Computed values

According to r2SCAN, BaAg2Al intermetallic (R-3m) has a permittivity at 633 nm (ε1) of -9.9 and a permittivity at 633 nm (ε2) of 8.2. At the r2SCAN level, barium gold silicide (BaAu4Si2) (Cmmm) shows a volume of 20.4 Å³ per atom. At the r2SCAN level, LaAg2In2 intermetallic (I4/mmm) shows a formation energy of -0.38 eV per atom. According to r²SCAN shifted to the HSE06 gap, BaRu(BO3)2 (R-3c) has a refractive index at 589 nm (across c) of 4.98 and a refractive index at 589 nm (along c) of 1.94. At the r²SCAN+rVV10 level, barium gallium iodide (BaGa2I8) (C2/m) shows a field gradient Vzz (Ba) of -7.83 ×10²¹ V/m², a field gradient's asymmetry (Ba) of 0.34, a quadrupole coupling size (Ba) of 44.7 MHz, a highest NQR line (Ba) of 22.8 MHz, a field gradient Vzz (Ga) of -1.99 ×10²¹ V/m² and a field gradient's asymmetry (Ga) of 0.97. According to r2SCAN, Gd3In5 intermetallic (Cmcm) has a states at the Fermi level per eV per atom of its element (Gd 5d) of 0.79, a states at the Fermi level per eV per atom of its element (Gd 4f) of 0.040, a states at the Fermi level per eV per atom of its element (In 5s) of 0.034 and a states at the Fermi level per eV per atom of its element (In 5p) of 0.29. At the r2SCAN level, sodium plutonium aluminum hydride (Na2PuAlH8) (P2/m) shows a net magnetic moment of 0.00 μB per atom. At the r2SCAN level, La3Ag8Al3 intermetallic (C2/m) shows an electrons per atom (filled shells, Al 3p) of 2.5 and a band centre from the Fermi level (filled shells, Al 3p) of -2.33 eV. According to r2SCAN, yttrium copper silicide (Y3Cu4Si4) (Immm) has an interband ε2 (0.5 eV) of 69, an interband ε2 (0.75 eV) of 43, an interband ε2 (1 eV) of 30, an interband ε2 (1.25 eV) of 21, an interband ε2 (1.5 eV) of 14 and an interband ε2 (2 eV) of 10. At the r2SCAN level, nickel palladium oxide (Ni3PdO) (Pm-3m) shows a states at the Fermi level of 0.73 per eV per atom. At the r2SCAN level, Ti4CuSi4 (C2/m) shows a volume of 14.5 Å³ per atom. At the r²SCAN+rVV10 level, C15H18N2O2S (P-1) shows an electron density of states mass of 12 m_e, an effective density of conduction states at 300 K of 1.1e+21 per cm³, a distance to the next conduction band of 0.02 eV, a hole mass of 16 m_e, a hole density of states mass of 7.0 m_e and an effective density of valence states at 300 K of 4.6e+20 per cm³.